Crystal  System  Theory  Remark  Result
W(110), with half a layer of O in threefold hollows (2×1)  recoil ejection of O from the surface, kick along the outward normal to the O atom, which has 3 O-W bonds to the surface and is outermost, 1.13 nm² cell at 0 K  r2SCAN molecular dynamics  not checked against measurements  outward kinetic energy of the emitted oxygen atom far from the surface, estimated for a recoil of 7.778 eV 0.23 eV; outward kinetic energy of the emitted oxygen atom far from the surface, estimated for a recoil of 10.64 eV 3.14 eV
bare rutile GeO2(110)  recoil ejection of O from the surface, kick along the outward normal to the O atom, which has 2 O-Ge bonds to the surface and is outermost, 1.07 nm² cell at 0 K  r2SCAN molecular dynamics  not checked against measurements  outward kinetic energy of the emitted oxygen atom far from the surface, estimated for a recoil of 7.282 eV 0.25 eV; outward kinetic energy of the emitted oxygen atom far from the surface, estimated for a recoil of 9.396 eV 2.53 eV
monolayer of MoS2, then modified (S replaced by O: 0.7 per nm²)  recoil ejection of O from the surface, kick along the outward normal to the O atom, which has 3 O-Mo bonds to the surface and lies 0.54 Å below the highest atom, 1.40 nm² cell at 0 K  r2SCAN molecular dynamics  not checked against measurements  outward kinetic energy of the emitted oxygen atom far from the surface, estimated for a recoil of 7.756 eV 0.48 eV; outward kinetic energy of the emitted oxygen atom far from the surface, estimated for a recoil of 8.058 eV 0.79 eV; outward kinetic energy of the emitted oxygen atom far from the surface, estimated for a recoil of 8.697 eV 1.48 eV; outward kinetic energy of the emitted oxygen atom far from the surface, estimated for a recoil of 10.13 eV 2.96 eV
α-cristobalite SiO2(101) with 4.9 Si-CH3 per nm²  recoil ejection of O from the surface, O bonded to 2 Si atoms of the slab and 2.45 Å lower than the highest atom, initial velocity along the outward normal, 1.63 nm² supercell, T = 0 K  r2SCAN molecular dynamics  not checked against measurements  outward kinetic energy of the emitted oxygen atom far from the surface, estimated for a recoil of 11.92 eV 0.11 eV; outward kinetic energy of the emitted oxygen atom far from the surface, estimated for a recoil of 13.62 eV 2.50 eV